Q: What does DFT-PBEsol give for monoclinic BaSr<sub>4</sub>Ca<sub>8</sub>(100) surface [C2/m] (film 12.6 angstroms in thickness)?
A: The surface formation energy is 0.53 J m⁻².